| crystal | case | theory | remark | result |
|---|---|---|---|---|
| elementary step SiH₄* → SiH₃* + H* on F-covered Mo(321) with 10.8 preadsorbed F atoms per nm² | surface cell area 1.11 nm² | rev-vdW-DF2 | not checked against measurements; the layer rearranges into a higher form than its reference, and a lower one may exist; an adsorbed state may be short-lived; it may split as it lands | reaction energy at infinite separation of the adsorbed species -0.27 eV |
| F-terminated Ge(110) with one F per top-layer Ge atom | etch step F(g) → F (on its neighbour Ge), with the surface's Ge-Ge parted (the first reaction of F• near the Ge-Ge chain bond of (*Ge)(*GeF)2GeF), 1.36 nm² surface cell | HSE06-D3(BJ)//r²SCAN+rVV10 with a ωB97M-V cluster correction | not checked against measurements | reaction energy from the separated reactants to the product -2.86 eV |
| a-In₂O₃ | reaction In-O + CH3OH → In-OCH3 + H-O of one molecule with one In-O bond, attack at the In of one InO6 unit, 2.05 Å bond taken as typical, leaving O shared by 3 In at 102° and 130° to this bond | r²SCAN+rVV10 | this method missed its lab check on reaction energies; a learned potential made the glass; other bonds change too; the search is unsure in glasses with a metal; the molecule falls apart with no barrier; the attacked bond doesn't fully break; includes a lasting rearrangement of the glass | net reaction energy E_rxn (reference: molecule in vacuum and empty glass matrix, negative values favorable) 3.02 eV |
| Si₀.₅Ge₀.₅(100)-(2×1):H (one H per dimer atom) | etch step (*Ge)GeH3 + *Ge-H → *Ge + *Ge + GeH4(g) (GeH4 leaving, with a neighbour's H; once the site has reacted with 2 H2), 1.22 nm² surface cell | r²SCAN+rVV10 | not checked against measurements; may include the relief of strain in an etched pit; one random arrangement of the alloy | energy of reaction to the adsorbed products, before desorption 1.15 eV |
| *SiI₃CH₃ → *SiI₂CH₃ + *I on Mo₅Si₃(110) (Si-terminated) | - | optB88-vdW//rev-vdW-DF2 | not checked against measurements | reaction energy at infinite separation of the adsorbed species -1.69 eV |
| Al(CH₃)Cl(ads) → Al(CH₃)(ads) + Cl(ads) on Al/Cu-terminated θ-CuAl₂(101) | - | optB88-vdW//rev-vdW-DF2 | this method puts whole depositions too far uphill | reaction energy at infinite separation of the adsorbed species 0.09 eV |
| cyclo[CH(SiCl₂)CHCHCHCH](ad) → C5H5(ad) + SiCl₂(ad) reaction on the Si termination of HfSi(210) (unit cell with b < c < a) | - | rev-vdW-DF2 | not checked against measurements | reaction energy at infinite separation of the adsorbed species -0.42 eV |
| Hf(N(CH₃)₂)2(Cp)* → Hf(N(CH₃)₂)2* + (Cp)* on the Hf/N-terminated HfN(100) surface | - | rev-vdW-DF2 | this method puts whole depositions too far uphill | reaction energy at infinite separation of the adsorbed species 0.15 eV |
| bare cubic TaN(100), distorted | etch step *NH2 + *NH → *N + NH3(g) (NH3 forming from NH2 and a neighbouring NH; once the site has reacted with 3 HCl), 1.54 nm² cell | rev-vdW-DF2//r²SCAN+rVV10 | not checked against measurements; its electronic state is in doubt; other bonds change too; the ideal slab's distortion is peculiar to this cell; the initial surface may have a lower form; the reference surface relaxed to a lower form | net reaction energy after product desorption 1.49 eV; ΔE_rxn (separated products, best site found) 0.87 eV; ΔE_r for forming the adsorbed products, before they desorb -0.38 eV |
| bare (101̄0) facet of GaN | etch step *GaCl + Cl2(g) → *GaCl-Cl + Cl (on 1 N), where Cl is shared with Ga (Cl2 splitting its Cl-Cl bond; once the site has reacted with 1 Cl2), 0.99 nm² surface cell | rev-vdW-DF2//r²SCAN+rVV10 | not checked against measurements; other bonds change too; the product is barely a minimum; the product isn't quite the equation's | reaction energy from the separated reactants to the product -2.17 eV |
| SiH₃CH₃* → CH₃* + SiH₃* step on a mixed Co/Si-terminated CoSi(100) slab carrying 3.4 co-adsorbed CO per nm² | surface cell area 1.17 nm² | rev-vdW-DF2 | not checked against measurements | reaction energy at infinite separation of the adsorbed species -0.17 eV |
| CH₃OH* → CH₂OH* + H* on Ir(211) at a MeCp precoverage of 1.6 nm⁻² | surface cell area 1.82 nm² | RPBE//rev-vdW-DF2 | not checked against measurements | reaction energy at infinite separation of the adsorbed species -0.67 eV |
| the reaction cyclo[CCCHCHCH]* → CHCHCHCC* on Al/Cu-terminated η2-CuAl(001) (axes b < c < a) | - | rev-vdW-DF2 | not checked against measurements; the surface itself rearranges | reaction energy at infinite separation of the adsorbed species 1.26 eV |
| surface step MoF₅* + SiI₃* → MoF₄* + SiFI₃* at MoSi₂(110) in its tetragonal phase with mixed Mo/Si termination | - | rev-vdW-DF2 | this method puts whole depositions too far uphill | reaction energy at infinite separation of the adsorbed species -0.89 eV |
| amorphous CaMgSi2O6 | reaction Mg-O + NH3 → Mg-NH2 + H-O of one molecule with one Mg-O bond, at one 1.99 Å bond picked as typical, with the attacked Mg bonded to 5 O, and the leaving O to 1 Si, 1 Mg and 1 Ca at angles of 101° and 114° to the bond | r²SCAN on r²SCAN+rVV10 geometries | the same calculation in r2SCAN+rVV10 missed its lab check on reaction energies; a learned potential made the glass; other bonds change too; the search is unsure in glasses with a metal; the product is barely a minimum | net reaction energy E_rxn (reference: molecule in vacuum and empty glass matrix, negative values favorable) 2.11 eV |
| a-TiSi₂O₆ | reaction Ti-O + NH3 → Ti-NH2 + H-O of one molecule with one Ti-O bond, for a single site chosen for its low-energy transition state, bond length 1.82 Å, the Ti under attack bound to 6 O and the departing O to 1 Si and 1 Ti at 140° to that bond | PBE0-D3(BJ) on r²SCAN+rVV10 geometries | the same calculation in r2SCAN+rVV10 missed its lab check on reaction energies; a learned potential made the glass; other bonds change too; the search is unsure in glasses with a metal; the attacked bond doesn't fully break | net reaction energy E_rxn (reference: molecule in vacuum and empty glass matrix, negative values favorable) -0.61 eV |